Simulation summary

[r²SCAN] MgRhF6 [R-3, no. 148]: valence-band hole effective mass within the ab plane = 10 mₑ, effective mass of holes in the c direction = 14 mₑ
[r2SCAN+rVV10] BSe2 [P2_1/c, no. 14]: b-axis hole effective mass = 1.3 mₑ, hole effective mass mh* at 3° from [001] = 3.2 mₑ, mh at 3° to the (100) plane normal = 20 mₑ